DFT results

PBEsol predicts that NpAcO4 (No. 14) has a ρ_calc of 9.54 g cm⁻³.
In experiments on TlCl2 (scheelite type, I41/a), the density is 4.64 g/cm³. r2SCAN+rVV10 gives TlCl2 (No. 160) a ρ_calc of 3.85 g cm⁻³ and an atomisation energy per atom of 2.59 eV/atom.